DFT results

| compound | space group | system | method | remark | result |
|---|---|---|---|---|---|
| RuPtNi2 intermetallic | No. 119 | (100) facet, thickness t = 7.3 Å | LDA | doubtful: it includes the strain energy of another functional's geometry | surface energy per unit area 2.92 J m-2 |
| Cs2Pb2STe2 | C2/m | (010) surface, 10.5 Å film | GAM | - | valence band maximum below the vacuum level 3.44 eV |
| Li4HF3 | Pm-3m | - | HSE06 | - | calculated maximum gap around the Fermi energy 8.594 eV; calculated ε(lowest unoccupied) − ε(highest occupied) 8.594 eV |
| BaMgAg intermetallic | No. 62 | (001) facet, thickness t = 4.5 Å | HSE06 | - | density of states within about 0.2 eV of the Fermi energy 0.748 states/eV per atom |
| MgAu2Ga intermetallic | No. 194 | In_Ga defect, 1 out of 8 | PBEsol | - | density of states within about 0.4 eV of the Fermi energy 0.218 states/eV per atom |
| La4Fe3CoSn4N4 | No. 121 | - | HSE06 | - | calculated energy gap 0.00 eV |
| TiTa2Ru4Al intermetallic | No. 166 | - | PBEsol | without LO-TO splitting | top zone-centre optical mode 308 cm-1 |
| ordered Mg0.5Cd0.5S0.5Se0.5 | No. 156 | H_i[0] defect, 48-atom simulation cell | r2SCAN | doubtful: the moment doesn't fit the electron count, so bands are partly filled on this k-mesh | total spin magnetic moment of the cell 0.778 μB; max. atomic spin moment m_s 0.062 μB |
| ordered Ba0.5Sr0.5La4Mg | No. 139 | - | SOGGA | - | density of states within about 0.4 eV of the Fermi energy 1.411 states/eV per atom |
| Ta2VFe intermetallic | No. 225 | (110) facet, thickness t = 6.5 Å | HISS | - | calculated energy gap 0.00 eV |
| BaPb2SrO4 | Cmmm | - | r2SCAN | - | arithmetic mean of the Voigt and Reuss shear moduli 44.19 GPa; polycrystalline Young's modulus (Hill) 114.2 GPa; Poisson's ratio from the Hill-averaged bulk and shear moduli 0.292; v_L (polycrystal) 4.351 km/s; transverse sound velocity v_t of the polycrystalline aggregate 2.358 km/s; Debye characteristic temperature from elastic data 296.9 K |
| Mg4LaY intermetallic | No. 216 | Ca_Y defect, 1 out of 8 | optB88-vdW | - | density of states within about 0.4 eV of the Fermi energy 0.990 states/eV per atom |